{"formula": "CdZr3N", "sg": "Pmmm, orthorhombic", "xc": "HSE", "density of states N(E) averaged over approximately EF ± 0.2 eV [states/eV per atom]": 0.410}